(10$\bar{1}$2) CdMg$_3$Th$_2$ surface in P6$_3$/mmc
functional: r²SCAN+rVV10
electron work function: 3.45 eV